Sc4Pd2CuIn in R-3m, (10-10) surface, 4.1 Å film / r2SCAN / DOS near E<sub>F</sub> (about ±0.2 eV) 0.998 states/eV per atom
Au3CuSn4 in P-3m1, In substituting for Sn (site 1 of 4), 1 in 24 / r2SCAN / unit-cell edge length a 4.302 Å / unit-cell parameter c 21.74 Å / average distance from the dopant site to its 6 nearest neighbors 2.811 Å / ΔV<sub>atom</sub>/V<sub>atom</sub> -0.193 %
V<sub>2</sub>FeGa in Ama2 / HSE06 / DOS near E<sub>F</sub> (about ±0.2 eV) 0.436 states/eV per atom
Rb3KSn2I12 in P1 / PBEsol (remark: doubtful) / hole effective mass (harmonic mean over directions) 2.024 m0